DFT results

4H-SiC (P63mc), interstitial Fe, net spin 0 μB at charge +2 and 1 μB at charge +1, in a metastable form at charge +1; HSE06 hybrid DFT (remark: a lower electronic state was found; from an extrapolated curve; such barriers missed their lab check, and real ones can be far lower); height of the crossing point above the initial-state minimum in the configuration coordinate diagram, electron capture at q = +2: 1.57 eV
sodium atom replacing tin in a free-standing 1T-SnS2 monolayer; r²SCAN+rVV10 (remark: the same atoms are lower as another defect; such values missed their lab check); (0/-1) charge transition level above the VBM: 1.24 eV; (0/-1) charge transition level below the CBM: 0.71 eV; Fermi-level position of the 0/-1 charge-state transition, with the vacuum level as zero: -5.87 eV
gaseous Co(SiCl3)(CO)2, name: dicarbonyl(trichlorosilyl)cobalt; ωB97M-V//ωB97X-D3(BJ) (remark: a ground state's spin is unsure; spin-contaminated); ΔE for cation relaxation from the neutral equilibrium structure: -1.16 eV; energy of the relaxed anion relative to the anion at the neutral geometry: -0.98 eV
gas-phase dissociative electron attachment e⁻ + SiI(OMe) → SiI⁻ + OCH3; r²SCAN-D4//ωB97X-D3(BJ) (remark: not checked against measurements); thermodynamic energy threshold E_thr at 0 K: 2.78 eV
monoclinic (P21/c) HfO2 with Sr on 6.25% of the cation sites and compensating vacancies on 3.12% of the O sites, clamped to the polar phase's (001) plane at +2% biaxial strain, in its own lowest orientation, one quasi-random Hf30Sr2O62 cell; r²SCAN+rVV10; Sr effective coordination number: 5.9; average length of bonds to Sr: 2.401 angstrom; Hf effective coordination number: 6.4; average length of bonds to Hf: 2.115 angstrom; O effective coordination number: 3.3; average length of bonds to O: 2.122 angstrom
amorphous In-Ga-Zn oxide (In:Ga:Zn = 1:3:2), Ga atom (bonded to 4 O at 1.82 to 1.89 Å) (the higher in coupling of 2 such), defect-free, quenched sample 2; HSE06 on r²SCAN geometries (remark: such values missed their lab check; a learned potential made the glass); ⁷¹Ga QCC (C_Q): 12.8 MHz
gaseous InBr3(CO), name: tribromo(carbonyl)indium; B2GP-PLYP-D3(BJ)//ωB97X-D3(BJ) (remark: not checked against measurements); vertical ionization potential: 10.57 eV; adiabatic ionization energy (AIE): 9.82 eV; electron affinity at the fixed neutral geometry: 0.81 eV; AEA (anion consists of loosely bound fragments): 2.18 eV; VDE of the anionic complex of weakly interacting fragments: 3.36 eV
α-cristobalite SiO2 (101) with silanol number αOH = 4.9 nm⁻² (single silanols), O atom (in H3O3Si; bonded to H and O; accepting an H bond from O, donating an H bond to O) of the adsorbed product of the step O-SiH3* + O3 → O-SiH2(OOOH)* (earlier: SiH3(NiPr2) binds at O-H and loses NiPr2 as HNiPr2), adsorbed at an areal density of 0.61/nm²; r²SCAN ΔSCF on r²SCAN+rVV10 geometries (remark: its lab check passed, but had no case like this; the product may have lower forms); initial-state contribution to the O 1s core-level shift relative to the substrate peak: 1.70 eV